First-principles data

r2SCAN meta-GGA gives TiCuNiGa [F-43m] a c44 of 105.3 GPa and a νH of 0.347. PET-OMat-S (machine-learned potential) predicts that tetragonal Ag2PdY3 [P4/mmm] has a c44 of 29.35 GPa, a νH of 0.366, a longitudinal sound speed in the polycrystalline material of 3.702 km s⁻¹, a speed of sound (shear waves, polycrystal) of 1.701 km s⁻¹ and an elastic Debye temperature θD of 199.7 K. PET-OMat-S (machine-learned potential) predicts that tetragonal Ga5Lu4Sc [P4/mmm] has a c44 of 53.91 GPa and a νH of 0.350. SevenNet-l3i5 (machine-learned potential) predicts that hexagonal CaPt3Si2 [P6/mmm] (in the unit cell of CaNi3Si2) has a c44 of 95.86 GPa, a νH of 0.357, a longitudinal sound speed in the polycrystalline material of 6.035 km s⁻¹, a speed of sound (shear waves, polycrystal) of 2.844 km s⁻¹ and an elastic Debye temperature θD of 395.0 K. SevenNet-l3i5 (machine-learned potential) gives rhombohedral Co6Nb6Ta [R-3m] a c44 of 26.22 GPa, a νH of 0.407, a longitudinal sound speed in the polycrystalline material of 5.304 km s⁻¹, a speed of sound (shear waves, polycrystal) of 2.104 km s⁻¹ and an elastic Debye temperature θD of 291.2 K. PET-MAD-S 1.6 (machine-learned potential) gives Rb2LiAuH6 [I4/mmm] a c44 of 17.00 GPa, a νH of 0.168, a longitudinal sound speed in the polycrystalline material of 2.923 km s⁻¹, a speed of sound (shear waves, polycrystal) of 1.847 km s⁻¹ and an elastic Debye temperature θD of 240.8 K. MACE-MPA-0 (machine-learned potential) gives trigonal Al2As3Ga4Sb3 [P3m1] a c44 of 22.83 GPa, a νH of 0.290, an estimated Vickers hardness (empirical correlation) of 3.911 GPa, a longitudinal sound speed in the polycrystalline material of 4.279 km s⁻¹, a speed of sound (shear waves, polycrystal) of 2.325 km s⁻¹ and an elastic Debye temperature θD of 258.5 K. PET-OMAD-S (machine-learned potential) predicts that tetragonal Ca5Cu4Pd [P4/mmm] has a c44 of 24.77 GPa, a νH of 0.296, a longitudinal sound speed in the polycrystalline material of 4.098 km s⁻¹, a speed of sound (shear waves, polycrystal) of 2.207 km s⁻¹ and an elastic Debye temperature θD of 264.7 K. PET-MAD-S 1.6 (machine-learned potential) gives trigonal AsIn6P3Sb2 [P3m1] a c44 of 22.79 GPa, a νH of 0.300, an estimated Vickers hardness (empirical correlation) of 3.816 GPa, a longitudinal sound speed in the polycrystalline material of 4.102 km s⁻¹, a speed of sound (shear waves, polycrystal) of 2.195 km s⁻¹ and an elastic Debye temperature θD of 237.5 K. MACE-MPA-0 (machine-learned potential) gives NbCrPt6 [P4/mmm] a c44 of 112.1 GPa, a νH of 0.321, a longitudinal sound speed in the polycrystalline material of 4.618 km s⁻¹, a speed of sound (shear waves, polycrystal) of 2.372 km s⁻¹ and an elastic Debye temperature θD of 316.3 K. PET-OMat-S (machine-learned potential) gives SrCaNI [R-3m] a c44 of 22.12 GPa, a νH of 0.252, a longitudinal sound speed in the polycrystalline material of 4.282 km s⁻¹, a speed of sound (shear waves, polycrystal) of 2.466 km s⁻¹ and an elastic Debye temperature θD of 277.8 K. EAM (force field) predicts that rhombohedral Cu4Fe3 [R3] has a c44 of 32.79 GPa, a νH of 0.369, a longitudinal sound speed in the polycrystalline material of 4.667 km s⁻¹, a speed of sound (shear waves, polycrystal) of 2.123 km s⁻¹ and an elastic Debye temperature θD of 312.0 K.